Simulation summary

We ran hybrid DFT (HSE06) on Mg2Pb2SnS5 (magnesium lead tin sulfide) in R3m (under an applied pressure of 4 GPa) and found that its atomic volume is 21 A^3/atom.

We ran DFT-LDA on BaAgSnSb (barium silver tin antimonide) in Cmcm (remark: doubtful: it includes the strain energy of another functional's geometry) and found that its E_form is -0.6 eV/atom.

We ran PET-OMAD-S (machine-learned potential) on intermetallic Sc2RuIn in P4/mmm (under an applied pressure of 3 GPa) (remark: without LO-TO splitting) and found that its ω_max(Γ) is 304 cm^-1.

When Pb3Sn2Se2Te3 in R3m is calculated with DFT (r2SCAN), the calculated energy gap is 0.5 eV.

When anti-Ruddlesden–Popper Ca4Bi2O (+4.5% [100]/[001] shear strain) is calculated with PBEsol+D3(BJ), the lowest ω_opt(Γ) (< 0 if imaginary) is 61.45 cm^-1.

We ran mBEEF on SrNiSi2 (strontium nickel silicide) in R3m and found that its electronic DOS in a window of about ±0.2 eV centered on the Fermi energy is 0.281 states/eV per atom and its mean Fermi velocity ⟨vF⟩ is 5.208 10⁵ m/s.

We ran SevenNet-0 (machine-learned potential) on intermetallic SrAu2In in R-3m and found that its atomic volume is 26 A^3/atom.

We ran hybrid DFT (HSE06) on Na2LaBiS4 (sodium lanthanum bismuth sulfide) in P2/m (remark: doubtful: it includes the strain energy of another functional's geometry) and found that its E_form is -1.4 eV/atom.

We ran DFT (PBEsol) on Pb2HfZrO6 in P1 (at 6 GPa) and found that its unit-cell parameter a is 4.104 Å, its lattice parameter b is 5.725 Å, its unit-cell parameter c is 5.767 Å, its calculated density is 9.559 g cm⁻³, its smallest first-neighbour distance of zirconium is 2.005 Å and its maximum first-shell bond length around zirconium is 2.158 Å.

When VMoN (vanadium molybdenum nitride) in Imma is calculated with DFT (PBEsol), the electron-phonon resistivity at 300 K is 33 μΩ cm.

We ran OFR2 on intermetallic Sc2Zn in I4/mmm and found that its calculated energy gap is 0.0 eV.

When BaPd2P2 (barium palladium phosphide) in P4/mmm is calculated with hybrid DFT (HSE06), the E_form is -1.0 eV/atom.